First-principles data

| Crystal | Symmetry | Method | Bulk modulus B_0 [GPa] |
|---|---|---|---|
| cubic V₄AlSiO₈ | F4̄3m, #216 | r2SCAN | 211 |